Computed values

Within hybrid DFT (HSE06), tetragonal SmBi2O4Br in P4/mmm is found to have a net magnetic moment μ of 0.62 Bohr magnetons per atom. CrPt5 in P4/mmm was studied in hybrid DFT (HSE06), where its net magnetic moment μ equals 0.30 Bohr magnetons per atom.